First-principles data

Crystal & Space group & System & Theory & Work function φ [eV] \\
\hline
HfTaTe4 & P2/m & sheet, 2 layers & PBE+D3(BJ) & 4.5 \\